{"compound": "cristobalite-type boron arsenate", "space_group": "#82", "system": "temperature: 300", "method": "HSE06", "lattice thermal conductivity (LTC) along the highest-LTC direction, HSE06-BTE, 300 K [W/(m K)]": 45.64, "mean lattice contribution to the thermal conductivity at 300 K with all elements monoisotopic (Boltzmann equation, HSE06) [W/(m K)]": 42.31, "fractional four-phonon scattering rate Γ4/Γ_tot of heat-carrying phonons at 300 K from the HSE06 Boltzmann transport equation (BTE) [%]": 13.7, "phonon mean-free-path at a normalised accumulated thermal conductivity of 0.5 at 300 K (Peierls–Boltzmann equation, HSE06) [nm]": 79.6, "phonon thermal conductivity along a at 300 K from the BTE with HSE06 force constants [W/(m K)]": 45.64, "lattice thermal conductivity κb at 300 K from HSE06 BTE calculations [W/(m K)]": 45.64}
{"compound": "Ti7Be4PbSr6BaO26", "space_group": "#8", "system": "gap: HSE06, wavelength: 589, thickness: 500", "method": "r2SCAN with independent particles and HSE06's gap, at 589 nm", "index of refraction at λ = 589 nm (if hν is below the direct bandgap)": 2.25, "birefringence Δn at 589 nm for a photon energy below the direct gap": 0.040}
{"compound": "SrLaNb2O3N3", "space_group": "Pmc21", "system": "(010) surface", "method": "r2SCAN", "surface energy per unit area [J/m²]": 1.37}
{"compound": "SrBeC2N4", "space_group": "#62", "method": "r2SCAN+rVV10", "atomic volume [Å3/atom]": 12.7}
{"compound": "inverse spinel MgGa2O4", "space_group": "Imma", "method": "r2SCAN", "formation enthalpy [eV per atom]": -2.39}
{"compound": "ZrRb2As2", "space_group": "#132", "method": "r2SCAN+rVV10", "atomic volume [Å3/atom]": 36.1}
{"compound": "Ag2ZnGa", "space_group": "Pmm2", "method": "r2SCAN+rVV10", "magnetic moment [μB per atom]": 0.00}
{"compound": "cesium tetrabromozincate", "space_group": "#62", "method": "r2SCAN+rVV10", "magnetic moment [μB per atom]": 0.00}
{"compound": "gamma-Y2Si2O7", "space_group": "P21/c", "expt.": "density 4.04 g/cm³ (γ, theoretical density)", "method": "r2SCAN", "ρ_calc [g/cm3]": 4.05, "E_hull (compound itself excluded from the hull) [meV/atom]": -22, "cohesive energy [eV per atom]": 6.91}
{"compound": "SnGa2ZnN4", "space_group": "#31", "method": "r2SCAN", "ρ_calc [g/cm3]": 6.37, "cohesive energy [eV per atom]": 4.06}
{"compound": "Hg2Pt5Ti", "space_group": "#123", "method": "linear response in r2SCAN", "electron-phonon coupling constant λ (r2SCAN)": 0.19}
{"compound": "NiTeS", "space_group": "Pnma", "method": "r2SCAN", "atomic volume [Å3/atom]": 18.4}
{"compound": "diplatinum silicide", "space_group": "#194", "method": "r2SCAN", "current spin polarisation (positive for majority spin) [%]": 0.00, "minimum directional plasma frequency [eV]": 4.72, "highest Drude plasma frequency along any direction [eV]": 5.45, "resistivity–mean free path product [10⁻¹⁶ Ω m²]": 13.4, "best-axis resistivity scaling figure of merit ρ0 × λ [10⁻¹⁶ Ω m²]": 13.3, "resistivity times electron mean free path along the axis where the product is largest [10⁻¹⁶ Ω m²]": 13.5}
{"compound": "AlGaAgNaO4", "space_group": "#156", "method": "r2SCAN+rVV10", "atomic volume [Å3/atom]": 10.5}
{"compound": "Sn2ZrO6", "space_group": "#12", "method": "r2SCAN", "ρ_calc [g/cm3]": 5.97, "E_hull (compound itself excluded from the hull) [meV/atom]": 97, "cohesive energy [eV per atom]": 5.65}
{"compound": "Si3H4", "space_group": "#143", "method": "GW (G₀W₀@r2SCAN)", "calculated VBM–CBM gap [eV]": 3.24}